Calculated properties

Q: What does r2SCAN meta-GGA give for orthorhombic dilithium carbonate in Cmc2$_{1}$, #36?
A: The net spin moment is 0.0 μB per atom.

Q: What does r2SCAN meta-GGA give for tetragonal Pt$_{5}$SiSn in P4/mmm, #123?
A: The net spin moment is 0.0 μB per atom.

Task: estimate the r2SCAN meta-GGA result for orthorhombic perovskite strontium metaplumbate.
Answer: net spin moment 0.0 μB per atom

Task: estimate the DFT (PBE) result for LiB6 in Fm-3m.
Answer: net spin moment 0.0 μB per atom

Task: estimate the DFT (PBE) result for SmLuS2F2 in P63mc (remark: 4f moments left out).
Answer: net spin moment 0.0 μB per atom

Q: What does r2SCAN meta-GGA give for orthorhombic AgRbS in Cmcm, #63?
A: The net spin moment is 0.0 μB per atom.

Q: What does r2SCAN+U give for rhombohedral Mn$_{2}$O$_{6}$TcTi in R-3, #148?
A: The net spin moment is 0.0 μB per atom.

Q: What does r2SCAN+rVV10 give for FeO(OH) in Pm?
A: The net spin moment is 0.0 μB per atom.